First-principles data

Formula  Case  Method  Remark  Result
gas-phase reaction CoCp2 + Si(OH)(NH2)3 → Co(OSi(NH2)3)Cp + CpH  second reactant: a molecular model of a silanol on nitride; surface modeled: silicon nitride  ωB97X-D3(BJ)  another of the model's groups binds in the highest saddle, which may lie too low  activation entropy at 298 K and 1 bar (from separated reactants, quartet path) -171.1 J/(mol K); zero-point contribution to the activation enthalpy (from separated reactants, quartet path) -8.2 kJ/mol
gas-phase reaction HfI4 + Si(OH)3(Si(OH)3) → Hf(Si(OH)3)I3 + SiI(OH)3  second reactant: a molecular model of an oxygen vacancy, which is an Si-Si bond; surface modeled: silica  ωB97X-D3(BJ)  another of the model's groups binds in the highest saddle, which may lie too low  S(TS) − S(separated reactants) at 298 K and 1 bar on the singlet spin surface -203.9 J/(mol K); zero-point energy correction to the activation enthalpy from separated reactants (singlet pathway) 3.1 kJ mol⁻¹
Rh(CH₂CHCH₂)₃ + SiCl₄ → Rh(CH₂CHCH₂)₂Cl + SiCl₃CH₂CHCH₂ (gas-phase ligand exchange)  -  ωB97X-D3(BJ)  -  S(TS) − S(separated reactants) at 298 K and 1 bar on the singlet spin surface -181.6 J/(mol K); zero-point energy correction to the activation enthalpy from separated reactants (singlet pathway) 2.8 kJ mol⁻¹
SiHCl₃ + SiH₃N(CH₃)₂ → SiCl₃N(CH₃)₂ + SiH₄ (gas-phase ligand exchange)  -  ωB97X-D3(BJ)  -  S(TS) − S(separated reactants) at 298 K and 1 bar on the singlet spin surface -196.7 J/(mol K); zero-point energy correction to the activation enthalpy from separated reactants (singlet pathway) 7.8 kJ mol⁻¹
gas-phase reaction MoO2Br2 + Si(CH3)(OSiH3)3 → MoO(OSi(OSiH3)3)(CH3)Br2  second reactant: a molecular model of a methyl; surface modeled: a low-k organosilicate  ωB97X-D3(BJ) (ωB97X-V for some structures)  another of the model's groups binds in the highest saddle, which may lie too low  S(TS) − S(separated reactants) at 298 K and 1 bar on the singlet spin surface -221.2 J/(mol K); zero-point energy correction to the activation enthalpy from separated reactants (singlet pathway) 2.3 kJ mol⁻¹
gas-phase protolysis MoH2Cp2 + HI → MoHCp2I + H2  -  ωB97X-D3(BJ)  -  S(TS) − S(separated reactants) at 298 K and 1 bar on the singlet spin surface -135.3 J/(mol K); zero-point energy correction to the activation enthalpy from separated reactants (singlet pathway) 4.3 kJ mol⁻¹
gas-phase reaction Hf(CH3O)(MeCp)2(CH3) + Si(NH2)4 → Hf(NHSi(NH2)3)(CH3O)(MeCp)(CH3) + MeCpH  second reactant: a molecular model of an amino group; surface modeled: silicon nitride; MeCpH: 1-methylcyclopentadiene  ωB97X-D3(BJ)  another of the model's groups binds in the highest saddle, which may lie too low  S(TS) − S(separated reactants) at 298 K and 1 bar on the singlet spin surface -202.0 J/(mol K); zero-point energy correction to the activation enthalpy from separated reactants (singlet pathway) -6.3 kJ mol⁻¹
vapor-phase conversion of Ga(CH₃)₃ and OH into Ga(CH₂)(CH₃)₂ and H₂O by an abstraction mechanism  -  ωB97X-D3(BJ)  -  entropy change from separated reactants to the transition state on the doublet potential energy surface at 298 K and 1 bar -142.4 J/(mol K); change in zero-point energy on going from the free reactants to the doublet transition state -0.9 kJ mol⁻¹
the gas-phase ligand exchange MoOCl3 + SiH(CH3)3 → MoH(O)Cl2 + SiCl(CH3)3  -  ωB97X-D3(BJ)  -  entropy change from separated reactants to the transition state on the doublet potential energy surface at 298 K and 1 bar -189.0 J/(mol K); change in zero-point energy on going from the free reactants to the doublet transition state 5.4 kJ mol⁻¹
the gas-phase silylation Si(CH3)3(N(CH3)2) + SiH4 → CH3N(CH3)Si(CH3)2SiH3 + CH4  -  ωB97X-D3(BJ)  -  S(TS) − S(separated reactants) at 298 K and 1 bar on the singlet spin surface -156.4 J/(mol K); zero-point energy correction to the activation enthalpy from separated reactants (singlet pathway) 1.9 kJ mol⁻¹
oxidative addition Pt(PF₃)₃(g) + HCl(g) → PtHCl(PF₃)₃(g)  -  ωB97X-D3(BJ)  -  S(TS) − S(separated reactants) at 298 K and 1 bar on the singlet spin surface -144.7 J/(mol K); zero-point energy correction to the activation enthalpy from separated reactants (singlet pathway) 1.6 kJ mol⁻¹
the gas-phase silylation Al(CH3)2Cl + Si2H6 → Al(SiH3)(CH3)Cl + SiH3CH3  -  ωB97X-D3(BJ)  -  S(TS) − S(separated reactants) at 298 K and 1 bar on the singlet spin surface -188.3 J/(mol K); zero-point energy correction to the activation enthalpy from separated reactants (singlet pathway) 12.8 kJ mol⁻¹
gas-phase reaction Hf(MeCp)2(CH3)2 + SiH3OH → Hf(OSiH3)(MeCp)(CH3)2 + MeCpH  second reactant: a molecular model of a lone silanol, in its smallest model; surface modeled: silica; MeCpH: 1-methylcyclopentadiene  ωB97X-D3(BJ)  -  S(TS) − S(separated reactants) at 298 K and 1 bar on the singlet spin surface -171.0 J/(mol K); zero-point energy correction to the activation enthalpy from separated reactants (singlet pathway) -10.8 kJ mol⁻¹
TiBr₄ + Si₂H₆ → TiHBr₃ + SiH₃SiH₂Br (gas-phase ligand exchange)  -  ωB97X-D3(BJ)  -  S(TS) − S(separated reactants) at 298 K and 1 bar on the singlet spin surface -143.0 J/(mol K); zero-point energy correction to the activation enthalpy from separated reactants (singlet pathway) 3.3 kJ mol⁻¹
the gas-phase abstraction IrH(CO)4 + H → Ir(CO)4 + H2  -  ωB97X-D3(BJ)  -  entropy change from separated reactants to the transition state on the doublet potential energy surface at 298 K and 1 bar -83.5 J/(mol K); change in zero-point energy on going from the free reactants to the doublet transition state -0.9 kJ mol⁻¹
the gas-phase addition MoOCl4 + H2 → MoH(OH)Cl4  -  ωB97X-D3(BJ)  -  S(TS) − S(separated reactants) at 298 K and 1 bar on the singlet spin surface -113.3 J/(mol K); zero-point energy correction to the activation enthalpy from separated reactants (singlet pathway) 12.9 kJ mol⁻¹
the gas-phase oxidative addition Ir(acac)(CO)2 + CH3CH2I → Ir(C2H5)(acac)I(CO)2  acac: acetylacetonate  ωB97X-D3(BJ)  -  S(TS) − S(separated reactants) at 298 K and 1 bar on the singlet spin surface -165.0 J/(mol K); zero-point energy correction to the activation enthalpy from separated reactants (singlet pathway) -3.9 kJ mol⁻¹
gas-phase reaction Al(CH3)3 + Si(OH)(OSiH3)3 → Al(CH3)2(OH) + Si(CH3)(OSiH3)3  second reactant: a molecular model of a lone silanol; surface modeled: silica  ωB97X-D3(BJ)  -  S(TS) − S(separated reactants) at 298 K and 1 bar on the singlet spin surface -224.6 J/(mol K); zero-point energy correction to the activation enthalpy from separated reactants (singlet pathway) 11.8 kJ mol⁻¹
gas-phase reaction Ru(cyclo[CHCHCHCHN])(EtCp) + Si(OH)4 → Ru(OSi(OH)3)(EtCp) + cyclo[CHCHCHCHNH]  second reactant: a molecular model of a silanol, in a model with no Si-H; surface modeled: silica  ωB97X-D3(BJ)  -  S(TS) − S(separated reactants) at 298 K and 1 bar on the singlet spin surface -182.5 J/(mol K); zero-point energy correction to the activation enthalpy from separated reactants (singlet pathway) -6.9 kJ mol⁻¹
Ni(CH₃N(CH₃)CH₂C(CH₃)O)(dmap) + H₂ product channel of the gas-phase Ni(dmap)2 + H reaction  dmap: 1-dimethylamino-2-propoxide  ωB97X-D3(BJ)  -  entropy change from separated reactants to the transition state on the doublet potential energy surface at 298 K and 1 bar -85.6 J/(mol K); change in zero-point energy on going from the free reactants to the doublet transition state -1.5 kJ mol⁻¹
the gas-phase protolysis ScCp3 + HI → ScCp2I + CpH  -  ωB97X-D3(BJ)  -  S(TS) − S(separated reactants) at 298 K and 1 bar on the singlet spin surface -140.6 J/(mol K); zero-point energy correction to the activation enthalpy from separated reactants (singlet pathway) -0.5 kJ mol⁻¹
gas-phase reaction HfCl4 + SiF(OSiH3)3 → HfCl3F + SiCl(OSiH3)3  second reactant: a molecular model of a fluoride; surface modeled: silica  ωB97X-D3(BJ)  another of the model's groups binds in the highest saddle, which may lie too low  S(TS) − S(separated reactants) at 298 K and 1 bar on the singlet spin surface -214.3 J/(mol K); zero-point energy correction to the activation enthalpy from separated reactants (singlet pathway) 4.8 kJ mol⁻¹
the gas-phase protolysis RhCl3 + HCOOH → Rh(HCOO)Cl2 + HCl  -  ωB97X-D3(BJ)  a ground state's spin is unsure  S(TS) − S(separated reactants) at 298 K and 1 bar on the singlet spin surface -175.9 J/(mol K); zero-point energy correction to the activation enthalpy from separated reactants (singlet pathway) -5.8 kJ mol⁻¹
gas-phase oxidative addition MoCp(CO)(NO) + H2O → MoHCp(OH)(CO)(NO)  -  ωB97X-D3(BJ) (ωB97X-V for some structures)  -  S(TS) − S(separated reactants) at 298 K and 1 bar on the singlet spin surface -155.7 J/(mol K); zero-point energy correction to the activation enthalpy from separated reactants (singlet pathway) -1.9 kJ mol⁻¹
gas-phase protolysis Ni(CH2CHCH2)Cp + HI → NiCpI + CH3CHCH2  -  ωB97X-D3(BJ)  -  S(TS) − S(separated reactants) at 298 K and 1 bar on the singlet spin surface -144.5 J/(mol K); zero-point energy correction to the activation enthalpy from separated reactants (singlet pathway) 3.3 kJ mol⁻¹
gas-phase reaction Ru(chd)(CO)2 + Si(NH2)4 → RuH(NHSi(NH2)3)(chd)(CO)2  second reactant: a molecular model of an amino group; surface modeled: silicon nitride; chd: 1,3-cyclohexadiene  ωB97X-D3(BJ)  -  S(TS) − S(separated reactants) at 298 K and 1 bar on the singlet spin surface -179.3 J/(mol K); zero-point energy correction to the activation enthalpy from separated reactants (singlet pathway) -8.1 kJ mol⁻¹
the gas-phase silylation AlH(CH3)2 + Si2Cl6 → AlH(SiCl3)(CH3) + SiCl3CH3  -  ωB97X-D3(BJ)  -  S(TS) − S(separated reactants) at 298 K and 1 bar on the singlet spin surface -205.8 J/(mol K); zero-point energy correction to the activation enthalpy from separated reactants (singlet pathway) 9.1 kJ mol⁻¹
oxidative addition Ni(CO)₃(g) + CH₃OH(g) → NiH(CH₃O)(CO)₃(g)  -  ωB97X-D3(BJ)  -  S(TS) − S(separated reactants) at 298 K and 1 bar on the singlet spin surface -144.2 J/(mol K); zero-point energy correction to the activation enthalpy from separated reactants (singlet pathway) -9.3 kJ mol⁻¹
gas-phase reaction Zr(N(CH3)2)4 + SiH3NHSiH3 → Zr(N(SiH3)2)(N(CH3)2)3 + HN(CH3)2  second reactant: a molecular model of an imide bridge; surface modeled: silicon nitride  ωB97X-D3(BJ)  -  S(TS) − S(separated reactants) at 298 K and 1 bar on the singlet spin surface -218.8 J/(mol K); zero-point energy correction to the activation enthalpy from separated reactants (singlet pathway) 0.6 kJ mol⁻¹
the gas-phase abstraction RhCl3 + SiH3 → RhCl2 + SiH3Cl  -  ωB97X-D3(BJ)  a ground state's spin is unsure  entropy change from separated reactants to the transition state on the doublet potential energy surface at 298 K and 1 bar -153.8 J/(mol K); change in zero-point energy on going from the free reactants to the doublet transition state 12.4 kJ mol⁻¹
oxidative addition Rh(CH₂CHCH₂)(CO)₂(g) + NH₃(g) → RhH(CH₂CHCH₂)(NH₂)(CO)₂(g)  -  ωB97X-D3(BJ)  -  S(TS) − S(separated reactants) at 298 K and 1 bar on the singlet spin surface -148.9 J/(mol K); zero-point energy correction to the activation enthalpy from separated reactants (singlet pathway) -2.3 kJ mol⁻¹
gas-phase reaction Hf(CH3O)3Cp + HOSiH2OSiH2OH → Hf(OSiH2OSiH2OH)(CH3O)3 + CpH  second reactant: a molecular model of a pair of neighbouring silanols; surface modeled: silica  ωB97X-D3(BJ)  another of the model's groups binds in the highest saddle, which may lie too low  S(TS) − S(separated reactants) at 298 K and 1 bar on the singlet spin surface -222.3 J/(mol K); zero-point energy correction to the activation enthalpy from separated reactants (singlet pathway) -7.3 kJ mol⁻¹